Calculated properties

Compound; Symmetry; Theory; Remark; Energy of mixing from AlN and InN in the P63mc structure [meV/atom]
AlIn3N4; #186; RPBE; doubtful: it includes the strain energy of another functional's geometry; 33.27
AlInN2; P3m1; r2SCAN+D3(BJ); doubtful: it includes the strain energy of another functional's geometry; 124.6